With PBEsol+SOC, we obtain for CaFe₂Si₂ (calcium iron silicide) (space group I4/mmm) (-2% uniaxial strain along [001]) an average DOS within approximately ±0.2 eV of the Fermi level of 0.902 states/eV per atom, a largest atomic spin magnetic moment of 0.547 Bohr magnetons and a max. abs. orbital moment on a single atom of 0.015 Bohr magnetons.

With PBEsol, we obtain for an ultrathin sheet of TaWS₂Se₂ an average DOS within approximately ±0.2 eV of the Fermi level of 0.520 states/eV per atom.

With revTPSS, we obtain for Pd₅ZnSb (palladium zinc antimonide) (space group P4/mmm) (remark: doubtful) an average DOS within approximately ±0.2 eV of the Fermi level of 0.489 states/eV per atom.

With BEEF-vdW, we obtain for Zr₄PSe₅ (space group C2/m) an average DOS within approximately ±0.2 eV of the Fermi level of 0.349 states/eV per atom.

Calculations on TaW2S4Se2 (space group P3m1) with rev-vdW-DF2 yield an average DOS within approximately ±0.2 eV of the Fermi level of 0.327 states/eV per atom.

Calculations on Ti₃NbCN₂ (space group Imm2) (on the lattice of Hf3NbCN2) with r2SCAN yield an average DOS within approximately ±0.2 eV of the Fermi level of 0.597 states/eV per atom.

Calculations on NbV₃Mo₂Si₂ (niobium vanadium molybdenum silicide) (space group Pmm2) (+1.5% uniaxial strain along [010]) with rev-vdW-DF2 yield an average DOS within approximately ±0.2 eV of the Fermi level of 0.707 states/eV per atom.

With PBEsol, we obtain for intermetallic NiCu₆ (space group C2/m) an average DOS within approximately ±0.2 eV of the Fermi level of 0.434 states/eV per atom.